compound & case & functional & remark & result \\
\hline
H interstitial near the a-SiO2/β-Ga2O3(-201) interface & d = 1.6 Å from interface 2 into a-SiO2, bonding: 1 O (q = +1), 1 Ga (q = -1) & HSE06 hybrid DFT & one site in one model; one charge is only metastable; the H stays a proton, with its electrons on the stack's own atoms; its depth differs with its charge; this method missed its lab check; includes rebonding & vertical level above valence band of β-Ga2O3 (charge 0 to +1) 1.64 eV; relaxation energy after the vertical transition from charge 0 to +1 4.65 eV; configuration coordinate displacement ΔQ for the +1/0 transition 9.0 amu^½ Å \\
a-ZrSiO4 & reaction Si-O + H2 → Si-H + H-O of one molecule with one Si-O bond, one reaction site chosen for a low transition state: 1.61 Å bond, attacked Si 4-fold coordinated by O, leaving O linked to 1 Si and 1 Zr at 126° from the bond & rev-vdW-DF2 on r²SCAN+rVV10 geometries & the same calculation in r2SCAN+rVV10 missed its lab check on reaction energies; a learned potential made the glass; the search is unsure in glasses with a metal; the attacked bond doesn't fully break & ΔE_rxn (vs. free molecule + empty glass, negative = favourable) 0.87 eV \\
Ru(0001)-(2×2) with 0.25 ML of O in hcp sites & surface O atom (bonded to 3 Ru, and to Ru of the adsorbate; 0.1 Å above the adsorbate-free surface's top heavy atom) beside intact adsorbed (benzene)(1,3-cyclohexadiene)ruthenium, at a coverage of 0.99/nm² & PBEsol ΔSCF on r²SCAN+rVV10 geometries & its lab check passed, but had no case like this; partly dissociated, with a bond stretched by over 18%; at best metastable, as a reacted form is lower & O 1s binding energy (referenced to the Fermi level, calibrated to one measured line) 530.66 eV \\
fluorinated bixbyite In2O3(111), with 3.4 F per nm² & ligand transfer F* + Ga(NMe2)3 → NMe2* + GaF(NMe2)2, which hands NMe2 to a top In atom (originally bonded to 3 O and 3 F), 1.78 nm² cell & rev-vdW-DF2//r²SCAN+rVV10 & not checked against measurements; the reagent may bind far more strongly at the surface's O & reactant adsorption energy before reaction (negative means binding) -2.45 eV \\
fully strained Si0.5Ge0.5 on Si(001) & Si vacancy (charge -2; 3.5 Å into the Si0.5Ge0.5 from the interface; nearest its centre are Si at 1.3 Å, Si at 2.1 Å and Ge at 2.1 Å) in a stack & PBEsol on HSE06 geometries & atoms' shifts narrowly missed their lab check; one small model of the interface & defect-induced ΔEB(Ge 2p) (initial state, one atom 3.6 Å from the defect center, lower of 2 distinct values there) -0.63 eV; defect-induced Ge 2p BE shift without final-state effects (one atom 3.6 Å from the defect center, higher signed value of the 2 site types there) -0.31 eV; initial-state contribution to the defect-induced Si 2p binding-energy shift of an atom 3.7 Å from the defect's center -0.26 eV; defect-induced ΔEB(Si 2p) (initial state, one atom 3.8 Å from the defect center, lower of 2 distinct values there) -0.46 eV; defect-induced Si 2p BE shift without final-state effects (one atom 3.8 Å from the defect center, higher signed value of the 2 site types there) -0.36 eV; initial-state contribution to the defect-induced Ge 2p binding-energy shift of an atom 3.8 Å from the defect's center -0.52 eV \\
amorphous In-Ga oxide (In:Ga = 3:1) & O atom (bonded to 3 In; to 4 In without the defect; 2.81 Å from the defect) at an O vacancy holding one H (charge -1; as H on metal; the missing O was bonded to 4 In; nearest metals In at 2.0 Å, In at 2.3 Å, In at 2.3 Å, In at 2.3 Å and In at 3.6 Å) & LAK on r²SCAN geometries & such values missed their lab check; a learned potential made the glass; it may ionize in a larger cell; metals trap two of the electrons, and in HSE06 such forms are almost never as stable as charge +1 & oxygen-17 quadrupolar coupling C_Q 2.85 MHz \\
monoclinic HfO2 & complex of a Cu interstitial defect and Ca substituting for Hf, charge +2, spin 1/2, about C1 symmetry, nucleus: O with 3 Hf at 2.12 to 2.16 Å and 1 O at 2.30 Å, 2.3 Å from the atom with the most spin & PBEsol on HSE06 geometries & - & ¹⁷O hyperfine coupling (Axx + Ayy + Azz)/3 -36.3 MHz; uniaxial hyperfine constant b of the oxygen-17 nucleus (A∥ = a + 2b) -58.8 MHz; oxygen-17 quadrupole coupling constant (QCC) -5.85 MHz; site spin magnetisation (Voronoi-cell integration) 0.380 electrons \\
CO-precovered (3.0 nm⁻²), Si-terminated Mo3Si(110) with adsorbed SiH2Cl2 & cell cross-section 1.35 nm^2 & r²SCAN+rVV10//rev-vdW-DF2 & the same calculation in rev-vdW-DF2 missed its lab check on clean surfaces; an adsorbed state may be short-lived; it may split as it lands & chemisorption or physisorption energy (negative if bound) -1.56 eV; change in E_ads with respect to the pristine surface (positive = less strongly bound) 0.11 eV \\